Computed values

formula; system; method; displacement u_⊥ from the bulk lattice site (normal to the vicinal plane, positive outwards) [Å]; average change from bulk in the lengths of bonds to neighboring atoms [%]; ε_d − E_F (occupied states only) [eV]
CoSi2; A step (close-packed, with a square microfacet) on the (111) surface, fluorite structure, unreconstructed, terrace ending in a whole Si-Co-Si layer, one layer high, from the vicinal (335) surface with terraces 11.9 Å wide, second lowest-energy edge termination in PBEsol at midway chemical potentials, whose least coordinated atom is Si with 5 neighbours, stoichiometric, mean over the Co atoms with 7 neighbours within 2.76 Å; DFT (PBEsol); 0.01; -0.6; -2.21